DFT results

PET-MAD-S 1.6+D3(BJ) (machine-learned potential) run on Hf₃S₄Se₂ in No. 164, P3̄m1-type order, 33% pairs of dissimilar atoms finished: mean atomic volume = 23 A^3/atom